Simulation summary

Formula  Space group  System  experiment  Theory  Remark  Result
ZrMoN2  P3m1, #156  Hf substitutional on Zr, 1 in 9  -  PET-OMat-S (machine-learned potential)  -  substitution energy 0.04 eV
Hf2ZrS4TeSe  Cm, #8  -  -  PBE+D3(BJ)  doubtful  electron effective mass m* 0.52 m_e
(10-10) CSi2 surface  P-3m1, #164  11.1 Å film  -  Tersoff (force field)  -  γ_surf 1.53 J/m²
NaAg3Li4S4  P-43m, #215  Pb substitutional on Li (site 1 of 2), 12.5% Pb  -  PBE+D3  doubtful  total spin magnetic moment of the cell 0.000 μB; highest spin moment of any atom 0.000 μB
InGaSSe  P3m1, #156  Zn substitutional on Ga (next to 1 Ga and 3 S), 1 in 8  -  MACE-MPA-0+D3(BJ) (machine-learned potential)  -  substitution energy 0.22 eV
(0001) hcp technetium surface  -  8.8 Å film  bulk Tc (hcp, P63/mmc): band gap = 0 eV (a metal, no gap)  DFT-PBEsol  -  computed band gap 0.00 eV
Ga2BSb3  Cc, #9  -  -  DFT (LDA)  -  enthalpy of formation 0.10 eV/atom
ordered Zr0.25Ti1.75N  Amm2, #38  neutral N monovacancy (site 1 of 3), 24-atom cell, from the pure elements  -  DFT-r2SCAN  -  energy of formation 4.60 eV
ordered Hf0.5Zr0.5Al3  Cmcm, #63  -  -  DFT-PBEsol  doubtful: it relaxed to a cell whose proportions differ from the given one's by over 8%  enthalpy of formation -0.46 eV/atom
zinc silicon nitride (ZnSiN2)  P3m1, #156  (11-20) face, 4.6 Å film  -  PET-OMat-S (machine-learned potential)  -  γ_surf 1.29 J/m²
Th3Rh3Al2Ga  Amm2, #38  -  -  r2SCAN+rVV10  -  D(E) averaged from about 0.4 eV below to about 0.4 eV above EF 0.605 states/eV per atom
(010) W3Ag2 surface  Fmmm, #69  8.9 Å film  -  AM05  -  WF 4.39 eV
(010) TiGeSi surface  C2/c, #15  8.3 Å film  -  DFT-r2SCAN  -  computed band gap 0.00 eV
rock-salt NaF  Fm-3m  Ba substituting for Na, 1 in 16  undoped NaF (Fm-3m): band gap = 11.5 eV (approximate)  RPBE+U  -  computed widest band gap in the vicinity of the Fermi level 6.116 eV; computed HOMO-LUMO energy gap ΔEHL 0.000 eV
aluminum monoselenide (AlSe)  C2/m, #12  isolated sheet, 4 layers  -  rev-vdW-DF2  -  electron affinity 3.77 eV
Al2Ga4P3As3  Cm, #8  -  -  DFT (LDA)  doubtful: it includes the strain energy of another functional's geometry  alloy formation enthalpy from the P3m1 parent compounds Ga2PAs and Al2PAs 2.686 meV/atom
In4Ga2Se5S  Cm, #8  -  -  PBE+D3(BJ)  -  mean interlayer d-spacing 8.167 Å
alpha-titanium  -  substitutional Ta, 1 in 36  -  PET-OMat-S (machine-learned potential)  -  substitution energy 0.28 eV
Li2AgCd  -  film, in (110) orientation,, about 9 Å thick  -  DFT-r2SCAN  -  D(E) averaged from about 0.2 eV below to about 0.2 eV above EF 0.508 states/eV per atom
TaNb2N3  P-6m2, #187  -  -  DFT-PBEsol  -  cell length a 2.931 Å; length of lattice vector c 8.588 Å
Pb3C2Ge  P3m1, #156  B substitutional on C (site 2 of 2), 5.56% B  -  DFT-r2SCAN  -  D(E) averaged from about 0.4 eV below to about 0.4 eV above EF 0.191 states/eV per atom
chromium mononitride (CrN)  I4/mmm, #139  O substitutional on N, 1 in 16  -  DFT-PBEsol  doubtful  D(E) averaged from about 0.4 eV below to about 0.4 eV above EF 0.630 states/eV per atom; spin polarisation near the Fermi level 0.69 %
SnPbI4  P2/m, #10  -  -  DFT (LDA)  -  computed band gap 1.73 eV
Ti2VCN2  P3m1, #156  neutral Ti monovacancy (next to 6 N), 24-atom cell  -  DFT-r2SCAN  -  D(E) averaged from about 0.4 eV below to about 0.4 eV above EF 0.323 states/eV per atom
(001) RuNiGe2 surface  P21/m, #11  12.6 Å film  -  DFT-PBEsol  -  average nearest-neighbour interatomic distance 2.372 Å; vertical distance between the film's topmost and bottommost nuclei 11.64 Å; minimum interatomic distance 2.326 Å
TeSeO6  P21/c, #14  -  -  DFT-PBEsol  doubtful: it includes the strain energy of another functional's geometry  alloy formation enthalpy from the Pnma parent compounds TeO3 and SeO3 7.809 meV/atom
MgNiTe4  P21/c, #14  -  -  PET-OMat-S (machine-learned potential)  without LO-TO splitting  ω_max(Γ) 239 cm^-1
Pd7Ga3  C2/m, #12  -  -  MACE-MPA-0 (machine-learned potential)  -  volume per atom 15.1 Å³/atom
Ta2AsPO10  C2, #5  -  -  MACE-MPA-0 (machine-learned potential)  -  enthalpy of formation -2.48 eV/atom
Cs2Pb2Cl3IBr2  Pmm2  -  -  DFT-PBE  doubtful: it includes the strain energy of another functional's geometry  enthalpy of formation -1.57 eV/atom
InGaS3  R32, #155  -  -  DFT-PBEsol  without LO-TO splitting  ω_max(Γ) 348 cm^-1
Zn2SSe  P-4m2  neutral Zn-on-Se antisite, 32-atom cell  -  DFT-PBE  -  mean outward relaxation of the nearest neighbours around the defect -0.076 Å; maximum displacement of a host atom from its unrelaxed position 0.609 Å